Simulation summary

Task: estimate the DFT-PBEsol result for CrMoB4 (Immm).
Answer: theoretical density 6.494 g/cm3, ⟨d$_{NN}$⟩ 1.927 Å, cell length a 3.006 Å, unit cell dimension b 5.193 Å, unit-cell parameter c 6.263 Å and mean separation ⟨d⟩ between molybdenum and its 12 closest neighbors 2.341 Å

Q: What does DFT-PBE give for Cd2Ca2AsPCl2 (Pmm2)?
A: The theoretical density is 3.506 g/cm3, the ⟨d$_{NN}$⟩ is 2.682 Å, the mean separation ⟨d⟩ between arsenic and its 5 closest neighbors is 2.852 Å and the mean separation ⟨d⟩ between phosphorus and its 5 closest neighbors is 2.798 Å.

Task: estimate the DFT-PBE result for Zn$_{4}$Se$_{3}$O (Amm2, #38).
Answer: theoretical density 4.999 g/cm3, ⟨d$_{NN}$⟩ 2.261 Å, cell length a 3.872 Å, unit cell dimension b 9.719 Å, unit-cell parameter c 9.080 Å and mean separation ⟨d⟩ between oxygen and its 4 closest neighbors 2.124 Å

Task: estimate the DFT-PBEsol result for ordered Cd$_{0.5}$Mg$_{0.5}$AlGaO$_{4}$ (Imm2, #44).
Answer: theoretical density 5.186 g/cm3, ⟨d$_{NN}$⟩ 1.953 Å, cell length a 5.857 Å, unit cell dimension b 5.971 Å, unit-cell parameter c 8.390 Å and mean separation ⟨d⟩ between gallium and its 6 closest neighbors 2.003 Å